Calculated properties

Ge3Si5 (space group Cm), +1.5% uniaxial strain along [100]; GFN1-xTB (tight binding) (remark: doubtful: the gap is so narrow that the bands may be inverted); hole mass (harmonic mean over directions): 0.192 m_e
orthorhombic O7Sc3Ta (space group Cmmm, No. 65); GGA-PBE; formation energy: -3.17 eV/atom